DFT results

According to r²SCAN + T-matrix, Cl on N's site in BN in F-43m (charge +1, 1 unpaired electron) (remark: not checked against measurements; the defect's scattering is probably a little low; a charged defect's resonance can depend on the cell's size; leaves out scattering by the defect's spin or reorientation) has a lowest-lying phonon scattering resonance frequency, phase-shift derived, sharp or broad of 11 THz.
According to r2SCAN, an O atom (bonded to 2 In and 1 Zn; 2.96 Å from the defect) at an O vacancy with one H 3.6 Å away (charge -1; as H on metal; the missing O was bonded to 2 In and 2 Zn; the metals nearest to the vacant site are In at 1.8 Å, In at 2.1 Å, Zn at 2.3 Å, Zn at 2.4 Å and In at 3.5 Å) in amorphous In-Ga-Zn oxide (In:Ga:Zn = 1:1:4) (remark: such values missed their lab check; a learned potential made the glass; it may ionize in a larger cell; metals trap two of the electrons, and in HSE06 such forms are almost never as stable as charge +1) has a nuclear quadrupole coupling constant C_Q of ¹⁷O of 5.35 MHz and an electric field gradient asymmetry parameter of 0.34.
According to r²SCAN+rVV10, the band of the O-H stretch of hydrogen-bonded OH bonded to Ga and In (the lower in wavenumber of 2 such; one mode per cell) at the reacting site after the step O-H* + WF6 → O-WF5* + HF on amorphous InGaZnO4 with a surface OH density of 6.9 nm⁻² (lateral cell size 1.2 nm²) (remark: one small patch, and a learned potential made the glass; the product may have lower forms) has a bond length averaged over the stretching bonds of 0.988 Å, a longitudinal Cartesian force constant between the bonded atoms of 37.6 eV/Å² and a H···O hydrogen-bond length of 1.75 Å.
At the r2SCAN level, Zn on Si's site in NbSi2 in P6222 (remark: not checked against measurements) shows a defect formation energy of dissolved Zn, chemical potentials fixed by bulk Zn and bulk Si of 0.83 eV.
According to HSE06, a complex of a substitutional Al impurity at the Si site and a substitutional C impurity at the Si site in quartz (silicon(IV) oxide) in P3221, trigonal (global-minimum configuration found for each charge state) (remark: not checked against measurements) has a charge-state +1 relaxation volume, Fermi level pinned to the valence band edge of -3.2 Å3 and a V_rel (q = +1, EF = CBM) of 13.7 Å3.
According to RPBE, Ta diffusion along the Σ5 (310)[001] symmetric tilt grain boundary in bcc Mo (remark: the same calculation in r2SCAN missed its lab check) has an energy of substitutional Ta above the most favourable Ta configuration there of 0.00 eV, an E(Ta_Mo + V_Mo pair) − E(most stable Ta state there) of 1.56 eV and an excess energy of interstitial or interstitialcy Ta over the most favorable Ta state there of 1.91 eV.
According to rev-vdW-DF2, the reaction HI* → H* + I* on Ru(0001) precovered with 1.9 chd per nm² (1.59 nm² cell, chd: 1,3-cyclohexadiene) (remark: this method missed its lab check on clean surfaces' barriers; the clean surface's value is doubtful; the saddle is mainly another motion than the bond's breaking; the clean surface's cell may differ in width; the top lies below the separated reactants or products) has a ΔETS relative to the clean surface (gas-phase reference for both) of 0.04 eV.
According to HSE06, a substitutional Fe impurity at the La site in A-lanthanum sesquioxide (charge +1, spin 3, about Cs symmetry, nucleus: La with 7 O at 2.31 to 2.68 Å, 5.97 Å from the atom with the most spin) has a site spin magnetisation (Voronoi-cell integration) of 0.012 electrons, a spin-up minus spin-down s occupation in the atom's PAW sphere of 0.001 electrons, a net p-electron spin within the atom's projector augmented-wave sphere of 0.010 electrons, a d-orbital spin population in the atom's PAW sphere of -0.002 electrons and a f component of the site's PAW-sphere spin magnetisation of 0.003 electrons.